Simulation summary

## vapor-phase conversion of ScCl3 and SiH2Cl2 into ScHCl2 and SiHCl3 by exchange of ligands
CCSD(T)//ωB97X-D3(BJ) results
remark: not checked against measurements; its basis overbinds saddles with such heavy atoms, so the barrier is probably too low
enthalpy of the singlet transition state for step 1 of 2 relative to the separated reactants at 298 K: 44.4 kJ mol⁻¹

## the gas-phase reaction Hf(CH3O)3Cp + HOSiH2OSiH2OH → Hf(OSiH2OSiH2OH)(CH3O)3 + CpH, path: direct proton transfer from the second OH; second reactant: a molecular model of a pair of neighbouring silanols; surface modeled: silica
PBE0-D3(BJ)//ωB97X-D3(BJ) results
remark: not checked against measurements
enthalpy of the singlet transition state for step 2 of 2 relative to the separated reactants at 298 K: -7.7 kJ mol⁻¹

## exchange reaction WF6(g) + Al(N(CH3)2)3(g) → W(N(CH3)2)F5(g) + Al(N(CH3)2)2F(g)
PBE0-D3(BJ)//ωB97X-D3(BJ) results
remark: not checked against measurements
enthalpy of the singlet transition state for step 2 of 2 relative to the separated reactants at 298 K: -87.2 kJ mol⁻¹

## addition reaction MoO2Cl2 + BH3 → MoH(O)(BH2O)Cl2 in the gas phase
PBE0-D3(BJ)//ωB97X-D3(BJ) results
remark: not checked against measurements
enthalpy of the singlet transition state for step 2 of 2 relative to the separated reactants at 298 K: -62.4 kJ mol⁻¹